Simulation summary

formula  symmetry  method  result
GaPd12La4  Im-3m, No. 229  r2SCAN  g(EF) 0.24 per eV per atom
Na3SnSiO7B  P21/m, No. 11  r2SCAN  electron DOS mass mde 0.50 m_e; Nc at 300 K 8.9e+18 cm^-3; energy separation to the next conduction band 1.32 eV; hole effective mass 23 m_e; mh* (DOS) 13 m_e; VB effective density of states at 300 K 1.2e+21 cm^-3